- Nb3InO9 (space group P2_1): DFT-r2SCAN maximum piezoelectric energy-harvesting figure of merit (FOM) 4.9 GPa
- CrMnK3O8 (space group R3m): DFT-r2SCAN maximum piezoelectric energy-harvesting figure of merit (FOM) 0.11 GPa